ordered Al$_{0.8}$Ga$_{0.2}$N in R3m; HSE06@PBE; calculated largest energy gap near the Fermi level: 4.195 eV; calculated energy gap between occupied and unoccupied states: 4.195 eV
Rh, film, in (110) orientation,, approx. thickness 13 Å, Ag instead of the outermost Rh; DFT (PBEsol); vacuum work function: 4.44 eV
Ge$_{2}$Sb$_{2}$Se$_{5}$, neutral Sb-on-Ge antisite (Sb$_{Ge}$) in a sheet, vs. pure elements, 36 atoms/cell; DFT (PBEsol); formation enthalpy: 0.51 eV
CaZn$_{3}$Se$_{4}$ in Amm2, (010) surface plane, 15.2 Å thick film; r2SCAN meta-GGA; vacuum work function: 4.64 eV